Computed values

compound  space group  method  result
SrZr₂Pt₂  No. 139  DFT-r2SCAN  average QTAIM charge of Sr 1.33 e; average QTAIM charge of Zr 1.48 e; average QTAIM charge of Pt -2.14 e
Ba2Pd4GaAs3  P-4m2  DFT-r2SCAN  average QTAIM charge of Ba 1.28 e; average QTAIM charge of Pd -0.42 e; average QTAIM charge of Ga 0.32 e; average QTAIM charge of As -0.40 e